We ran r²SCAN+D3(BJ)-ATM+SOC on a neutral Te-on-S antisite (site 3 of 6) in TaW3S6Te2 (space group P3m1) (36-atom cell, from the pure elements) (remark: doubtful: it includes the strain energy of another functional's geometry) and found that its defect formation enthalpy ΔH_f is 1.84 eV. When a neutral Fe-on-Ge antisite in briartite (Cu2FeGeS4) (32-atom cell, μ_i = μ_i(pure element)) is calculated with PBEsol (remark: not the ground state; doubtful: it includes the strain energy of another functional's geometry), the defect formation enthalpy ΔH_f is 0.89 eV. We ran PBEsol on a neutral Al-on-Ti antisite in hexagonal Ti2AlN (titanium aluminum nitride) (space group P6_3/mmc) (32-atom cell, μ_i = μ_i(pure element)) and found that its defect formation enthalpy ΔH_f is 2.02 eV. When a neutral Zr vacancy defect (site 5 of 6) in triclinic HfZr6C2N5 (space group P1) (28-atom cell, μ_i = μ_i(pure element)) is calculated with PET-OMat-S (machine-learned potential), the defect formation enthalpy ΔH_f is 4.25 eV. We ran PBE on a neutral P vacancy defect in rhombohedral Nb3CP2 (space group R32) (24-atom cell, μ_i = μ_i(pure element)) (remark: doubtful: it includes the strain energy of another functional's geometry) and found that its defect formation enthalpy ΔH_f is 2.69 eV. We ran AM05 on a neutral Te vacancy defect in tetragonal LaSbTe (space group P4/nmm) (24-atom cell, μ_i = μ_i(pure element)) (remark: doubtful: it includes the strain energy of another functional's geometry) and found that its defect formation enthalpy ΔH_f is 2.64 eV. We ran r2SCAN on a neutral N interstitial in θ-Al2Cu (space group I4/mcm) (24-atom supercell, Al-rich conditions) (remark: doubtful) and found that its defect formation enthalpy ΔH_f is -1.37 eV. We ran SevenNet-l3i5 (machine-learned potential) on a neutral Cu interstitial in HfC (space group P63/mmc) (32-atom cell, C-rich) and found that its defect formation enthalpy ΔH_f is 1.34 eV. When a neutral In vacancy defect in Zr2InC MAX phase (space group P6_3/mmc) (32-atom cell, μ_i = μ_i(pure element)) is calculated with PBEsol, the defect formation enthalpy ΔH_f is 2.75 eV. We ran PBE on a neutral Ga vacancy defect in rhombohedral ordered Sc0.5Ga0.5N (space group R-3m) (28-atom cell, μ_i = μ_i(pure element)) (remark: doubtful: it includes the strain energy of another functional's geometry) and found that its defect formation enthalpy ΔH_f is 5.19 eV. When a neutral Zn vacancy defect in rhombohedral CaZnPI (space group R3m) (28-atom cell, μ_i = μ_i(pure element)) is calculated with LDA (remark: doubtful: it includes the strain energy of another functional's geometry), the defect formation enthalpy ΔH_f is 2.68 eV. We ran RPBE on a neutral H interstitial in Co2NiSi6 (space group P-3m1) (36-atom cell, from the pure elements) (remark: doubtful: it includes the strain energy of another functional's geometry) and found that its defect formation enthalpy ΔH_f is 1.02 eV.